| compound | system | functional | remark | result |
|---|---|---|---|---|
| adlayer of EtCp on Al/Co-terminated CoAl(110) | cell cross-section 0.91 nm^2 | RPBE//rev-vdW-DF2 | not checked against measurements; lies above a mixture of thinner and denser layers in rev-vdW-DF2 | E_f per adsorbate at 3.3 nm⁻² (average, referenced to CH4(g) and H2(g)) 8.68 eV |
| SiH3 adlayer on the Co(0001) surface | cell cross-section 0.85 nm^2 | RPBE//rev-vdW-DF2 | not checked against measurements | E_f per adsorbate at 1.2 nm⁻² (average, referenced to SiH4(g) and H2(g)) -0.95 eV; E_f per adsorbate at 2.4 nm⁻² (average, referenced to SiH4(g) and H2(g)) -0.78 eV |
| an adlayer of CN on Si-terminated tetragonal MoSi2(112) | 1.24 nm² cell | r2SCAN+rVV10//rev-vdW-DF2 | not checked against measurements; the surface itself rearranges | ΔE_f per adsorbate at θ = 8.1 nm⁻² (ref. CH4(g), NH3(g), H2(g)) 3.03 eV; ΔE_f per adsorbate at θ = 9.7 nm⁻² (ref. CH4(g), NH3(g), H2(g)) 3.08 eV |
| HCOO adlayer on the Ni(111) surface | cell cross-section 0.85 nm^2 | optB88-vdW//rev-vdW-DF2 | not checked against measurements; the surface itself rearranges; at best metastable in rev-vdW-DF2; a forced packing, past saturation | ΔE_f per adsorbate at θ = 11.8 nm⁻² (ref. H2O(g), CH4(g), H2(g)) 2.10 eV |
| NH2 adlayer on the Rh(211) surface | cell cross-section 1.07 nm^2 | optB88-vdW//rev-vdW-DF2 | the surface itself rearranges; lies above a mixture of thinner and denser layers in rev-vdW-DF2 | E_f per adsorbate at 13.1 nm⁻² (average, referenced to NH3(g) and H2(g)) 0.01 eV |
| CHC* on Hf/N-terminated HfN(100) | cell cross-section 1.03 nm^2 | optB88-vdW//rev-vdW-DF2 | not checked against measurements | E_f per adsorbate at 2.9 nm⁻² (average, referenced to CH4(g) and H2(g)) 2.95 eV; E_f per adsorbate at 4.9 nm⁻² (average, referenced to CH4(g) and H2(g)) 3.02 eV; E_f per adsorbate at 5.8 nm⁻² (average, referenced to CH4(g) and H2(g)) 3.05 eV; E_f per adsorbate at 6.8 nm⁻² (average, referenced to CH4(g) and H2(g)) 3.09 eV |
| SiF adlayer on the Ir(111) surface | cell cross-section 1.03 nm^2 | RPBE//rev-vdW-DF2 | the surface itself rearranges | ΔE_f per adsorbate at θ = 11.6 nm⁻² (ref. HF(g), SiH4(g), H2(g)) -1.87 eV |
| CH* on Ni/Si-terminated NiSi(111) | cell cross-section 1.16 nm^2 | r2SCAN+rVV10//rev-vdW-DF2 | not checked against measurements | E_f per adsorbate at 0.9 nm⁻² (average, referenced to CH4(g) and H2(g)) 0.95 eV; E_f per adsorbate at 3.5 nm⁻² (average, referenced to CH4(g) and H2(g)) 1.08 eV; E_f per adsorbate at 5.2 nm⁻² (average, referenced to CH4(g) and H2(g)) 1.06 eV |